wurtzite GaN (P63mc), Cd on Ga's site next to Fe on Ga's site, charge 0, spin 2, about C1 symmetry, nucleus: Ga with 4 N at 1.93 to 1.98 Å, 3.18 Å from the atom with the most spin by DD-PBE0 on HSE06 geometries (remark: the isotropic part lacks core polarization) -> isotropic hyperfine parameter a(⁶⁹Ga) 12.7 MHz, b(⁶⁹Ga) (axial hf term, A∥ = a + 2b) 1.52 MHz